At the r2SCAN level, Ga3AuLa4 (Pmm2) shows a resistivity × MFP, worst axis of 40.1 ×10⁻¹⁶ Ω m².
According to r2SCAN, Al2CuPd (P4/mmm) has a resistivity × MFP, worst axis of 11.1 ×10⁻¹⁶ Ω m².